When Si<sub>Ga</sub> (4-fold site) in Ga<sub>2</sub>In<sub>4</sub>N<sub>5</sub>As (space group P1) (1 in 4) is calculated with DFT (r2SCAN), the unit-cell parameter a is 3.522 angstrom, the length of lattice vector b is 5.825 angstrom, the lattice constant c is 9.354 angstrom, the ⟨d⟩ from the doped site to its 4 NNs is 1.840 angstrom and the volume change per atom is -0.658 %. When a two-dimensional structure of HfSeH<sub>2</sub> (space group R-3m) (3 layers) is calculated with rVV10, the reciprocal of the direction-averaged inverse hole effective mass is 0.460 m_0. When Pt<sub>8</sub>Ti (space group I4/mmm) is calculated with hybrid DFT (HSE06), the calculated E<sub>g</sub> is 0.00 eV. We ran hybrid DFT (HSE06) on Fe substituting for Pb in α-PbO2 (space group Pbcn) (25% Fe) and found that its calculated HOMO-LUMO gap is 0.768 eV, its net magnetic moment of the simulation cell (spin only) is 2 μ_B and its largest single-site spin moment (m<sub>max</sub>) is 1.926 μ_B.